Computed values

| Formula | Symmetry | Theory | Bulk modulus K [GPa] |
|---|---|---|---|
| Ag2In2Te3Se | Pc | PET-OMat-S (machine-learned potential) | 37 |
| CaLaAsSe | R3m, rhombohedral | GGA-PBEsol | 57 |
| CuInSn | R-3m, rhombohedral | PET-OMat-S (machine-learned potential) | 56 |
| La8P4SeS2 | C2/m, monoclinic | r²SCAN | 69 |
| Ti5Mo3Al4N4 | P3m1, trigonal | GGA-PBEsol | 178 |
| LiTlZnSe2 | P3m1, trigonal | rVV10 | 36 |
| Cr2Ta2C3 | C2/m, monoclinic | GGA-PBEsol | 269 |
| ordered Cd0.75Hg0.25Se | Amm2, orthorhombic | GGA-PBEsol | 52 |
| La2Ir2RhHg | C2/m, monoclinic | PET-MAD-S 1.6 (machine-learned potential) | 128 |
| ordered Rb2Te0.5S0.5Se2 | Cm, monoclinic | PET-OMat-S (machine-learned potential) | 12 |
| TaIrCo | P6_3/mmc, hexagonal | GAM | 266 |
| CuSn4 | P4/nbm, tetragonal | GGA-PBEsol | 59 |